- GaAl5Sb3As3 (space group P3m1): DFT-PBEsol lowest ω_opt(Γ) (< 0 if imaginary) 33.68 1/cm, Tr(κL)/3 at 300 K 21.67 W/m·K, κ_lat ⊥ c at 300 K 25.48 W/m·K, average lattice thermal conductivity of the isotopically pure crystal at 300 K 21.95 W/m·K
- Li2SnF6 (lithium hexafluorostannate) (space group P-31m): DFT-PBEsol lowest ω_opt(Γ) (< 0 if imaginary) 166.3 1/cm, Tr(κL)/3 at 300 K 3.625 W/m·K, κph ∥ c at 300 K 4.480 W/m·K, average lattice thermal conductivity of the isotopically pure crystal at 300 K 3.638 W/m·K